Computed values

When the neutral point defect As_Al (site 2 of 2) in gallium aluminum arsenide (GaAl2As3) (P3m1, trigonal) (24-atom supercell, elemental reference states) is calculated with r²SCAN, the defect formation energy is 2.67 eV. When a neutral P-on-As antisite (site 1 of 4) in Ga4AlPAs4 (Cm) (30-atom cell, from the pure elements) is calculated with SevenNet-l3i5 (machine-learned potential), the defect formation energy is -0.25 eV. We ran r²SCAN on the neutral point defect Va_Na (site 1 of 4) in tetrasodium orthosilicate (P-1, triclinic) (36-atom supercell, elemental reference states) (remark: doubtful: it includes the strain energy of another functional's geometry) and found that its defect formation energy is 4.10 eV. When a neutral Pd vacancy in L11 PtPd (R-3m) (32-atom cell, Pd-rich) is calculated with PBE (remark: doubtful: it includes the strain energy of another functional's geometry), the defect formation energy is 0.74 eV. When the neutral point defect S_i in ordered MoS0.5Se1.5 (P3m1, trigonal) (24-atom supercell, elemental reference states) is calculated with PBE+D3(BJ), the defect formation energy is 2.56 eV. When the neutral point defect Va_N in CN2Zr3 (I4/mmm, tetragonal) (30-atom supercell, elemental reference states) is calculated with MACE-MPA-0 (machine-learned potential), the defect formation energy is 3.58 eV. We ran PBE+D3 on the neutral point defect N_i in Al3InN3P (Cm, monoclinic) (24-atom supercell, elemental reference states) (remark: doubtful: it includes the strain energy of another functional's geometry) and found that its defect formation energy is 1.14 eV. When the neutral point defect Bi_i in half-Heusler yttrium platinum bismuthide (24-atom supercell, elemental reference states) is calculated with PBEsol, the defect formation energy is 3.77 eV. When a neutral Ni vacancy in RbNiCl3 (P63/mmc) (30-atom cell, from the pure elements) is calculated with PBE, the defect formation energy is 1.79 eV. When a neutral O interstitial in Pb2HfTiO6 (P4mm) (30-atom cell, from the pure elements) is calculated with PBE, the defect formation energy is 1.41 eV. When a neutral As vacancy in In3P2As (I-4m2) (30-atom cell, from the pure elements) is calculated with optB88-vdW (remark: doubtful: it includes the strain energy of another functional's geometry), the defect formation energy is 2.02 eV. We ran PET-OMat-S (machine-learned potential) on the neutral point defect Va_Ga (site 1 of 2) in ordered In0.5Ga1.5NAs (Amm2, orthorhombic) (32-atom supercell, elemental reference states) and found that its defect formation energy is 1.20 eV. We ran MACE-MPA-0 (machine-learned potential) on a neutral Re vacancy in MoReS2Te2 (Imm2) (24-atom cell, from the pure elements) and found that its defect formation energy is 2.34 eV. When the neutral point defect Va_Se in ordered MoS1.5Se0.5 (Pmn21, orthorhombic) (24-atom supercell, elemental reference states) is calculated with PBE+D3(BJ), the defect formation energy is 2.80 eV. When the neutral point defect Va_B in thorium hexaboride (Pm-3m, cubic) (28-atom supercell, B-rich conditions) is calculated with r²SCAN (remark: doubtful), the defect formation energy is 1.85 eV. We ran PBE on the neutral point defect Va_Sn (site 2 of 2) in Se2Sn3Te (Immm, orthorhombic) (30-atom supercell, elemental reference states) (remark: doubtful) and found that its defect formation energy is 0.51 eV. We ran rev-vdW-DF2 on the neutral point defect Va_Ti (site 1 of 2) in ordered TiPtGe0.5Si0.5 (R3m, rhombohedral) (24-atom supercell, elemental reference states) (remark: doubtful: it includes the strain energy of another functional's geometry) and found that its defect formation energy is 4.24 eV. We ran PBE on the neutral point defect Va_In (site 1 of 2) in indium gallium aluminum phosphide (In2Ga3AlP6) (P1, triclinic) (24-atom supercell, elemental reference states) (remark: doubtful) and found that its defect formation energy is 3.78 eV. We ran RPBE on the neutral point defect Mg_Zr in ordered MgZr0.5Ti0.5S3 (R3, rhombohedral) (40-atom supercell, elemental reference states) (remark: doubtful: it includes the strain energy of another functional's geometry) and found that its defect formation energy is 3.81 eV. We ran PBE+D3(BJ) on the neutral point defect Te_Se (site 3 of 5) in Pt3Se5Te (Cm, monoclinic) (27-atom supercell, elemental reference states) and found that its defect formation energy is 0.19 eV. When the neutral point defect Va_W (next to 4 S and 2 Se) in ordered W0.5Mo0.5S1.75Se0.25 (Cm, monoclinic) (24-atom supercell, elemental reference states) is calculated with rev-vdW-DF2 (remark: doubtful: it includes the strain energy of another functional's geometry), the defect formation energy is 5.41 eV. When the neutral point defect S_i in S2SnTe2Ti (P3m1, trigonal) (24-atom supercell, elemental reference states) is calculated with PBEsol (remark: doubtful: it includes the strain energy of another functional's geometry), the defect formation energy is -0.15 eV. We ran PBE on the neutral point defect Va_C (site 2 of 3) in C5Pb2Si3 (C2, monoclinic) (30-atom supercell, elemental reference states) and found that its defect formation energy is 0.98 eV. When the neutral point defect Va_C (site 2 of 2) in tin carbide (P63mc, hexagonal) (32-atom supercell, C-rich conditions) is calculated with PBEsol, the defect formation energy is 0.34 eV. When a neutral Al-on-W antisite in WAl5 (P6322) (36-atom cell, Al-rich) is calculated with PET-OMAD-S (machine-learned potential), the defect formation energy is 0.91 eV. We ran r²SCAN on a neutral In-on-P antisite (site 3 of 5) in InGa3AlP5 (R3m) (40-atom cell, from the pure elements) (remark: doubtful) and found that its defect formation energy is 3.75 eV. We ran PBE on the neutral point defect Va_Zr (15-fold site) in zirconium aluminum nitride (Zr3AlN) (Cmcm, orthorhombic) (30-atom supercell, elemental reference states) and found that its defect formation energy is 3.49 eV. When the neutral point defect S_Mo (site 4 of 4) in ordered MoS1.25Se0.75 (P3m1, trigonal) (36-atom supercell, elemental reference states) is calculated with SevenNet-0+D3(BJ) (machine-learned potential), the defect formation energy is 4.48 eV. When the neutral point defect Va_Zn in magnesium zinc oxide (Mg2ZnO3) (Immm, orthorhombic) (30-atom supercell, elemental reference states) is calculated with PW91 (remark: doubtful: it includes the strain energy of another functional's geometry), the defect formation energy is 5.36 eV. We ran PBEsol on the neutral point defect Si_Ru in B20 ruthenium monosilicide (32-atom supercell, Si-rich conditions) and found that its defect formation energy is 0.52 eV. When a neutral H interstitial in Sn2S2SeTe (P3m1) (36-atom cell, from the pure elements) is calculated with optB88-vdW, the defect formation energy is 0.19 eV. When a neutral Co vacancy in RhCoAl2 (P4/mmm) (32-atom cell, from the pure elements) is calculated with MACE-MPA-0 (machine-learned potential), the defect formation energy is 1.12 eV.